Simulation summary

(110) tetragonal Zr$_5$RuCo$_4$ surface [P4/mmm], 9.0 Å thick / MACE-MPA-0 (machine-learned potential) / surface energy: 1.55 J/m2
(110) orthorhombic Y$_2$Cu$_2$Ga surface [Cmmm], 11.6 Å thick / optPBE-vdW (remark: doubtful: it includes the strain energy of another functional's geometry) / surface energy: 1.36 J/m2
Ta5Mo2 [I4/mmm], (101) surface, 9.6 Å film / HSEsol (remark: doubtful: it includes the strain energy of another functional's geometry) / surface energy: 3.20 J/m2
(110) tetragonal TiNbMoZn surface [P4mm], 6.9 Å thick / SevenNet-l3i5 (machine-learned potential) / surface energy: 1.68 J/m2
(101) tetragonal SrGa$_6$ surface [P4/nbm], 11.9 Å thick / HISS (remark: doubtful: it includes the strain energy of another functional's geometry) / surface energy: 0.79 J/m2
(11-20) rhombohedral NaScS$_2$ surface [R-3m], 7.4 Å thick / HSE06 / surface energy: 0.76 J/m2
(11-20) trigonal AuAg$_4$In surface [P3m1], 7.4 Å thick / HSE06 (remark: doubtful: it includes the strain energy of another functional's geometry) / surface energy: 0.68 J/m2
(100) tetragonal VGeSb surface [P4/nmm], 9.0 Å thick / r2SCAN (remark: doubtful: it includes the strain energy of another functional's geometry) / surface energy: 1.18 J/m2
(101) tetragonal V$_4$MoIr$_5$ surface [P4/mmm], 8.1 Å thick / PBEsol / surface energy: 3.23 J/m2
(100) tetragonal Co$_6$Pd surface [I4/mmm], 5.1 Å thick / MEAM (force field) (remark: doubtful: the cells may differ in a second way, such as a distortion that only some of them made, so their differences needn't come from the stated change) / surface energy: 2.28 J/m2
(100) orthorhombic MoRh$_2$ surface [Pnma], 9.4 Å thick / BEEF-vdW (remark: doubtful: it includes the strain energy of another functional's geometry) / surface energy: 2.58 J/m2
BaPt2AsSb [P21/m], (010) surface, 4.6 Å film / PBEsol / surface energy: 0.70 J/m2